formula  symmetry  functional  computed E_gap [eV]
B2 C1 Ni2 Tb1  I4/mmm  HSE06  0.00
Al3 As2 B1 P2  Cm  DSH  1.80